First-principles data

At the r²SCAN+rVV10 level, a surface O atom (bonded to Hf, and to Co of the adsorbate; accepting an H bond from O; 0.1 Å below the adsorbate-free surface's top heavy atom) beside the adsorbed product of the step O-H* + CoCp2 → O-Co(C5H5)* + CpH on hydroxylated monoclinic HfO2(-111), with 2.3 terminal OH and 2.3 bridging OH per nm² (coverage 0.76 per nm²) (remark: the product may have lower forms) shows a bond length O-Hf of 1.95 Å, a bond length O-Co (to the adsorbate) of 1.83 Å and a hydrogen-bond length from H to its acceptor (accepted from O) of 1.76 Å.